First-principles data

According to HSE06-D3(BJ)//r2SCAN+rVV10 with a ωB97M-V cluster correction, the reaction N-H* + SiHMe3 → N-SiMe3* + H2 (first ligand exchange) on β-Si3N4(0001) with 6.0 NH2 and 6.0 NH per nm² (1.50 nm² cell) (remark: r2SCAN+rVV10 missed its lab check on barriers) has a reaction barrier with respect to the adsorbed initial state of 1.88 eV, a relative energy of the TS (separated reactants = 0) of 1.48 eV, a backward activation energy from the adsorbed product complex of 2.36 eV and an overall ΔE‡ including the desorption step (greatest rise from any state to any that follows it) of 1.88 eV.